Compound & Space group & Functional & Remark & Enthalpy of mixing ΔH$_{mix}$ from the Fm$\bar{3}$m end members BaTe and SrTe [meV per atom] \\
\hline
BaSr3Te4 & Pm-3m & PBE & doubtful: it includes the strain energy of another functional's geometry & 21.79 \\